Computed values

crystal & case & method & remark & result \\
\hline
amorphous InGaZnO₄ generated with a cooling rate of 270 K/ps & O atom (bonded to 2 Ga and 1 Zn; 2.97 Å from the defect) at an O vacancy holding one H (charge +1; as H on metal; the missing O was bonded to 1 Ga and 3 Zn; nearest metals Ga at 1.8 Å, Zn at 2.1 Å, Zn at 2.3 Å, Zn at 2.8 Å and Zn at 2.9 Å) & LAK on r²SCAN geometries & such values missed their lab check; a learned potential made the glass & ¹⁷O NMR quadrupolar coupling parameter C_Q 4.41 MHz \\
amorphous mixed oxide of indium, gallium and zinc in the atomic proportions 1:3:6 & O atom (bonded to 1 In, 1 Ga and 2 Zn at 1.86 to 2.36 Å), defect-free, quenched sample 4 & r2SCAN meta-GGA & such values missed their lab check; a learned potential made the glass; the sign means little, as η is near 1 & ¹⁷O NMR quadrupolar coupling parameter C_Q 1.79 MHz; electric-field-gradient (EFG) asymmetry η 0.90 \\
amorphous In-Ga-Zn oxide (In:Ga:Zn = 1:1:2) & O atom (neighbours Ga at 1.91 Å (which has 5 O), Zn at 2.08 Å (4 O), Zn at 2.09 Å (4 O), In at 2.21 Å (6 O); 2.25 Å from the defect) at an O vacancy (charge +2; the missing O was bonded to 1 In, 1 Ga and 2 Zn; nearest metals Zn at 1.7 Å, In at 2.3 Å, Ga at 2.5 Å, Zn at 3.1 Å and Zn at 3.3 Å) & LAK on r²SCAN geometries & such values missed their lab check; a learned potential made the glass; includes a lasting rearrangement of the glass & ¹⁷O NMR quadrupolar coupling parameter C_Q -1.71 MHz; electric-field-gradient (EFG) asymmetry η 0.55 \\
amorphous indium-zinc oxide (2:1 In:Zn) & O atom (bonded to 3 In; to 4 In without the defect; 2.43 Å from the defect) at an O vacancy (charge +2; the missing O was bonded to 3 In; nearest metals In at 2.2 Å, In at 2.2 Å, In at 2.8 Å, In at 3.3 Å and In at 3.6 Å) & r2SCAN meta-GGA & such values missed their lab check; a learned potential made the glass; includes a lasting rearrangement of the glass; the sign means little, as η is near 1 & ¹⁷O NMR quadrupolar coupling parameter C_Q -4.85 MHz; electric-field-gradient (EFG) asymmetry η 0.91 \\
amorphous mixed oxide of indium, gallium and zinc in the atomic proportions 2:1:2 & O atom (bonded to 2 Ga and 1 Zn at 1.79 to 1.99 Å), defect-free, quenched sample 4 & r²SCAN with semicore states & such values missed their lab check; a learned potential made the glass & ¹⁷O NMR quadrupolar coupling parameter C_Q -4.55 MHz \\
amorphous In-Ga oxide (In:Ga = 1:5) & O atom (bonded to 3 Ga; 2.75 Å from the defect) (the higher in coupling of 2 such) at an O vacancy holding one H (charge -1; as H on metal; the missing O was bonded to 3 Ga; nearest metals Ga at 1.6 Å, In at 1.8 Å, Ga at 2.1 Å, Ga at 3.1 Å and Ga at 3.4 Å) & LAK on r²SCAN geometries & such values missed their lab check; a learned potential made the glass; metals trap two of the electrons, and in HSE06 such forms are almost never as stable as charge +1 & ¹⁷O NMR quadrupolar coupling parameter C_Q 5.78 MHz \\
amorphous mixed oxide of indium, gallium and zinc in the atomic proportions 1:1:4 & O atom (bonded to 1 Ga and 2 Zn; 3.89 Å from the defect) at interstitial H (charge +1; as a hydroxyl; nearest metals Zn at 2.3 Å, Ga at 2.5 Å, Zn at 2.5 Å, In at 2.6 Å and Zn at 2.9 Å) & HSE06 on r²SCAN geometries & such values missed their lab check; a learned potential made the glass; includes a lasting rearrangement of the glass; the sign means little, as η is near 1 & ¹⁷O NMR quadrupolar coupling parameter C_Q -3.47 MHz \\
amorphous indium-zinc oxide (1:2 In:Zn) & O atom (bonded to 2 In and 2 Zn; to 1 In and 3 Zn without the defect; 2.27 Å from the defect) at an O vacancy (charge +2; the missing O was bonded to 4 In; nearest metals In at 2.1 Å, In at 2.2 Å, In at 2.4 Å, In at 2.8 Å and Zn at 3.0 Å) & LAK on r²SCAN geometries & such values missed their lab check; a learned potential made the glass; includes a lasting rearrangement of the glass & ¹⁷O NMR quadrupolar coupling parameter C_Q 2.77 MHz \\
amorphous indium-gallium oxide (2:1 In:Ga) & O atom (bonded to 3 In and 1 Ga at 1.88 to 2.26 Å), defect-free, quenched sample 2 & LAK on r²SCAN geometries & such values missed their lab check; a learned potential made the glass & ¹⁷O NMR quadrupolar coupling parameter C_Q -1.85 MHz \\
amorphous indium-zinc oxide (1:5 In:Zn) & O atom (bonded to 2 In and 2 Zn at 2.05 to 2.26 Å), defect-free, quenched sample 2 & LAK on r²SCAN geometries & such values missed their lab check; a learned potential made the glass & ¹⁷O NMR quadrupolar coupling parameter C_Q 2.82 MHz \\
amorphous Ga-Zn oxide (Ga:Zn = 1:1) & O atom (bonded to 3 Ga at 1.84 to 1.90 Å), defect-free, quenched sample 1 & HSE06 on r²SCAN geometries & such values missed their lab check; a learned potential made the glass & ¹⁷O NMR quadrupolar coupling parameter C_Q 6.59 MHz \\
amorphous mixed oxide of indium, gallium and zinc in the atomic proportions 3:1:1 & O atom (bonded to 3 In and 1 Ga; 3.36 Å from the defect) at interstitial H (charge +1; as a hydroxyl; nearest metals In at 2.4 Å, In at 2.8 Å, Zn at 2.8 Å, In at 2.8 Å and In at 2.9 Å) & HSE06 on r²SCAN geometries & such values missed their lab check; a learned potential made the glass & ¹⁷O NMR quadrupolar coupling parameter C_Q 1.73 MHz \\
amorphous indium-zinc oxide (1:1 In:Zn) & O atom (bonded to 4 In; 3.05 Å from the defect) at interstitial H (charge -1; as a hydroxyl; nearest metals In at 2.6 Å, In at 2.6 Å, Zn at 2.7 Å, In at 2.7 Å and In at 2.9 Å) & HSE06 on r²SCAN geometries & such values missed their lab check; a learned potential made the glass; it may ionize in a larger cell; metals trap two of the electrons, and in HSE06 such forms are almost never as stable as charge +1; the sign means little, as η is near 1 & ¹⁷O NMR quadrupolar coupling parameter C_Q 2.00 MHz \\
amorphous mixed oxide of indium, gallium and zinc in the atomic proportions 3:1:2 & O atom (of a hydroxyl; neighbours Zn at 1.97 Å (which has 3 O), In at 2.15 Å (6 O), In at 2.35 Å (5 O); H at 1.024 Å; 1.02 Å from the defect) at an O vacancy holding two H (charge +2; as one H on metal and a hydroxyl; the missing O was bonded to 1 In, 1 Ga and 2 Zn; nearest metals Zn at 1.7 Å, Ga at 2.0 Å, Zn at 2.1 Å, In at 3.0 Å and Ga at 3.4 Å) & HSE06 on r²SCAN geometries & such values missed their lab check; a learned potential made the glass; includes a lasting rearrangement of the glass & ¹⁷O NMR quadrupolar coupling parameter C_Q -3.06 MHz; electric-field-gradient (EFG) asymmetry η 0.61 \\
amorphous In-Ga-Zn oxide (In:Ga:Zn = 4:2:3) & O atom (bonded to 4 In at 2.11 to 2.42 Å), defect-free, quenched sample 6 & LAK on r²SCAN geometries & such values missed their lab check; a learned potential made the glass & ¹⁷O NMR quadrupolar coupling parameter C_Q -2.54 MHz \\
amorphous mixed oxide of indium, gallium and zinc in the atomic proportions 2:1:1 & O atom (bonded to 2 In, 1 Ga and 1 Zn at 1.86 to 2.45 Å), defect-free, quenched sample 6 & r2SCAN meta-GGA & such values missed their lab check; a learned potential made the glass; the sign means little, as η is near 1 & ¹⁷O NMR quadrupolar coupling parameter C_Q -3.15 MHz; electric-field-gradient (EFG) asymmetry η 0.95 \\